[r2SCAN+U] ScCrSbO6 (Cc) (remark: without scattering by spins): lattice thermal conductivity along the a axis at 300 K from the Boltzmann transport equation with r2SCAN+U = 7.24 W m-1 K-1, b-axis κ_L at 300 K from the phonon BTE with r2SCAN+U = 6.81 W m-1 K-1, phonon thermal conductivity in the c direction at 300 K from the BTE with r2SCAN+U force constants = 5.57 W m-1 K-1, largest principal value of the r2SCAN+U BTE lattice thermal conductivity tensor at 300 K = 7.32 W m-1 K-1, κ_l,avg (300 K, isotopically pure, BTE, r²SCAN+U) = 6.56 W m-1 K-1
[r2SCAN+U] triclinic O₃PdV (P1̄, #2) (remark: without scattering by spins): lattice thermal conductivity along the a axis at 300 K from the Boltzmann transport equation with r2SCAN+U = 11.54 W m-1 K-1, b-axis κ_L at 300 K from the phonon BTE with r2SCAN+U = 7.28 W m-1 K-1, phonon thermal conductivity in the c direction at 300 K from the BTE with r2SCAN+U force constants = 8.80 W m-1 K-1, largest principal value of the r2SCAN+U BTE lattice thermal conductivity tensor at 300 K = 12.71 W m-1 K-1, κ_l,avg (300 K, isotopically pure, BTE, r²SCAN+U) = 10.70 W m-1 K-1
[r2SCAN+U] monoclinic Bi₂CdMnO₆ (C2/c, #15) (remark: without scattering by spins): lattice thermal conductivity along the a axis at 300 K from the Boltzmann transport equation with r2SCAN+U = 2.08 W m-1 K-1, b-axis κ_L at 300 K from the phonon BTE with r2SCAN+U = 2.13 W m-1 K-1, phonon thermal conductivity in the c direction at 300 K from the BTE with r2SCAN+U force constants = 2.69 W m-1 K-1, largest principal value of the r2SCAN+U BTE lattice thermal conductivity tensor at 300 K = 2.69 W m-1 K-1, κ_l,avg (300 K, isotopically pure, BTE, r²SCAN+U) = 2.29 W m-1 K-1
[r2SCAN+U] inverse spinel FeGa₂O₄ (Imma, #74) (remark: without scattering by spins): lattice thermal conductivity along the a axis at 300 K from the Boltzmann transport equation with r2SCAN+U = 21.11 W m-1 K-1, b-axis κ_L at 300 K from the phonon BTE with r2SCAN+U = 22.22 W m-1 K-1, phonon thermal conductivity in the c direction at 300 K from the BTE with r2SCAN+U force constants = 21.17 W m-1 K-1, largest principal value of the r2SCAN+U BTE lattice thermal conductivity tensor at 300 K = 22.22 W m-1 K-1, κ_l,avg (300 K, isotopically pure, BTE, r²SCAN+U) = 21.67 W m-1 K-1